1. clean W(110) surface, surface W atom (bonded to 10 W, and to 2 F of the adsorbate; 0.1 Å above the adsorbate-free surface's top heavy atom) beside reacted NF3 (split into N (on W) and 3 × F (on W)), coverage 0.88 per nm²: r2SCAN ΔSCF on r2SCAN+rVV10 geometries (remark: its lab check passed, but had no case like this; other products may be lower) core-level W 4f7/2 binding energy (from the Fermi level, calibrated to one measured line) 31.63 eV, core-level W 4f7/2 binding-energy shift (relative to the substrate's own line) 0.23 eV, initial-state part of the W 4f7/2 shift (relative to the substrate's own line) 0.44 eV, final-state (screening) part of the W 4f7/2 shift (relative to the substrate's own line) -0.21 eV
2. bare Mo(110), W atom (bonded to 6 F, and to Mo of the surface) of intact adsorbed WF6, coverage 0.89 per nm²: r2SCAN ΔSCF on r2SCAN+rVV10 geometries (remark: its lab check passed, but had no case like this; partly dissociated, with a bond stretched by over 18%; its calibration, in a metal, may not carry over; at best metastable, as a reacted form is lower; less sure for a transition metal in a compound) core-level W 4f7/2 binding energy (from the Fermi level, calibrated to one measured line) 33.51 eV
3. clean Ru(0001) surface, W atom (in F5W; bonded to 5 F, and to Ru of the surface) of the adsorbed product of the step WF6 → WF5* + F*, coverage 0.99 per nm²: RPBE ΔSCF on r2SCAN+rVV10 geometries (remark: its lab check passed, but had no case like this; its calibration, in a metal, may not carry over; the product may have lower forms; less sure for a transition metal in a compound) core-level W 4f7/2 binding energy (from the Fermi level, calibrated to one measured line) 33.54 eV
4. pristine NiAl (110) facet, W atom (in F5W; bonded to 5 F, and to Ni of the surface) of reacted WF6 (split into F5W (on Al and Ni) and F (on Al)), coverage 1.08 per nm²: PBEsol ΔSCF on r2SCAN+rVV10 geometries (remark: its lab check passed, but had no case like this; its calibration, in a metal, may not carry over; other products may be lower; less sure for a transition metal in a compound) core-level W 4f7/2 binding energy (from the Fermi level, calibrated to one measured line) 33.44 eV
5. (010)-oriented monoclinic HfO₂ between (110)-oriented tungsten electrodes with an additional 5.6 oxygen atoms per square nanometre, W atom (bonded to 14 W at 2.69 to 3.18 Å; 4.4 Å into the electrode from the electrode's outer plane) in a stack: LAK ΔSCF on r2SCAN geometries (remark: atoms' shifts narrowly missed their lab check; one small model of the interface) core-level W 4f7/2 binding energy (from the Fermi level, calibrated to one measured line) 31.15 eV, core-level W 4f binding-energy shift (relative to the mean line inside the electrode) 0.00 eV
6. gaseous tungsten hexachloride (WCl6), W atom (bonded to 6 Cl), isolated molecule: HSE06 ΔSCF on r2SCAN+rVV10 geometries (remark: its lab check passed, but lacked some of these elements; its calibration, in a metal, may not carry over; functionals disagree widely; less sure for a transition metal in a compound) core-level W 4f7/2 binding energy (from the vacuum level, calibrated to one measured line) 43.82 eV
7. bare WC(0001), ending in W, surface W atom (bonded to 3 C; level with the surface's top heavy atom; one of 12 alike): r2SCAN ΔSCF on r2SCAN+rVV10 geometries (remark: its lab check passed, but had no case like this; the slab is probably too thin, so it may be 0.4 eV off; its calibration, in a metal, may not carry over) core-level W 4f7/2 binding energy (from the Fermi level, calibrated to one measured line) 31.30 eV
8. h-BN on monolayer WSe2, mean line of the regular W atoms inside the monolayer WSe2 in a stack: r2SCAN ΔSCF on HSE06+D3(BJ) geometries (remark: one small model of the interface) core-level W 4f7/2 binding energy (from the valence band maximum of monolayer WSe2, calibrated to one measured line) 31.57 eV
9. bare α-Al2O3(0001), W atom (bonded to 4 N, and to 2 O of the surface) of intact adsorbed W(NtBu)2(NMe2)2, coverage 0.73 per nm²: HSE06 ΔSCF on r2SCAN+rVV10 geometries (remark: its lab check passed, but had no case like this; its calibration, in a metal, may not carry over; less sure, as electrons probably drifted into a level that the hole pulls down; less sure for a transition metal in a compound) core-level W 4f7/2 binding energy (from the vacuum level of the adsorbate-free surface, calibrated to one measured line) 40.35 eV
10. pristine RuAl (110) facet, W atom (bonded to O and 4 Cl, and to 2 Ru of the surface) of intact adsorbed WOCl4, coverage 1.00 per nm²: PBEsol ΔSCF on r2SCAN+rVV10 geometries (remark: its lab check passed, but had no case like this; its calibration, in a metal, may not carry over; at best metastable, as a reacted form is lower; less sure for a transition metal in a compound) core-level W 4f7/2 binding energy (from the Fermi level, calibrated to one measured line) 32.77 eV
11. W(110)/amorphous Al₂O₃/W(110) with an excess of 6.2 O atoms nm⁻², W atom (bonded to 2 O at 1.97 to 2.36 Å and 8 W at 2.71 to 3.27 Å; in the electrode's outer plane) in a stack: LAK ΔSCF on r2SCAN geometries (remark: atoms' shifts narrowly missed their lab check; one small model of the interface; the stack has a lower, rebuilt form) core-level W 4f7/2 binding energy (from the Fermi level, calibrated to one measured line) 31.64 eV, core-level W 4f binding-energy shift (relative to the mean line inside the electrode) 0.45 eV
12. slab of orthorhombic Hf₀.₅Zr₀.₅O₂ between the (001) faces of two tungsten electrodes, with a further 6.0 O atoms per square nanometre, W atom (bonded to 4 O at 1.95 to 2.09 Å and 3 W at 2.67 to 3.29 Å; bonded to the added O; in the electrode's outer plane that the polarization points away from) at interstitial O (in the electrode's outer plane that the polarization points away from) in a stack: LAK ΔSCF on r2SCAN geometries (remark: atoms' shifts narrowly missed their lab check; one small model of the interface; the stack has a lower, rebuilt form) core-level W 4f7/2 binding energy (from the Fermi level, calibrated to one measured line) 32.61 eV, core-level W 4f binding-energy shift (relative to the mean line inside the electrode without the defect) 1.57 eV